Simulation summary

1. w-Ga0.833La0.167N with a 180° domain wall on (10-10), zigzag inversion domain wall IDB*, one random distribution of the alloying elements, 216 sites in the model: PBEsol on r²SCAN+rVV10 geometries (remark: not checked against measurements) wall energy 198 mJ/m², mean barrier for the wall to move one step, held flat 452 mJ/m²
2. (110)-oriented 180° domain boundary in polar orthorhombic Zr0.75Hf0.25O2, space group Pca2_1, with the tetragonal pattern kept and the polar layers shifted by half a cell, cations ordered with one Hf in each 12-atom cell: LDA on r²SCAN+rVV10 geometries (remark: not checked against measurements; the cell's two walls differ) wall energy 378.9 mJ/m², barrier for the whole wall to move one step (with oxygen staying in its cation tetrahedron) 29.4 mJ/m²
3. (010)-oriented 180° domain boundary in polar orthorhombic HfO2, space group Pca2_1, local Pbca wall (tetragonal reversed, polar layers in register), a/b strain +3%/0%: LDA on r²SCAN+rVV10 geometries (remark: not checked against measurements) wall energy -13.8 mJ/m²
4. w-CdSe with a 180° domain wall on (10-10), zigzag polarity-inversion boundary (IDB*), -3% strain along both axes perpendicular to the polar axis: r²SCAN+rVV10 (remark: not checked against measurements; the cell's two walls may interact; the functionals may have ended in unlike forms of the wall) wall energy 132.8 mJ/m²
5. (110)-oriented 180° domain boundary in polar orthorhombic Hf0.75Zr0.25O2, space group Pca2_1, a twin that exchanges a and b, by the operation (b,-a,-c), cations ordered with one Zr in each 12-atom cell: DFT-PBEsol (remark: not checked against measurements; the cell's two walls differ) wall energy 513.8 mJ/m², barrier for the whole wall to move one step (with oxygen staying in its cation tetrahedron) 96.7 mJ/m²
6. w-CuBr with a 180° domain wall on (21-30), an IDB* broken by a kink at every 2.5 cells, which steps forward by shifting these kinks along: r²SCAN+rVV10 (remark: not checked against measurements; the cell's two walls may interact; the functionals may have ended in unlike forms of the wall) wall energy -15.6 mJ/m²
7. the 180° domain wall on (100) in tetragonal Pb0.667Ca0.333TiO3, one random arrangement of 180 sites: HSE06 on r²SCAN+rVV10 geometries (remark: not checked against measurements; the walls aren't all flat) wall energy 207 mJ/m²